Simulation summary

Within r2SCAN+rVV10, a polar o-phase (Pca21) ZrO$_{2}$ (100) film with 6 layers of metal ions and vacuum on both sides (polar axis c, 1×2 cell, bare, doped with 1 Sn for Zr per 51 Å² cell, dopants in the outermost cation layer) (remark: not checked against measurements; the doped film is only metastable) is found to have a solution energy (taking up rutile SnO2 and giving off monoclinic ZrO2) of -0.020 eV per Sn and an E$_{vac}$ offset change vs. undoped film (dopant-side face − far face) of -0.10 eV.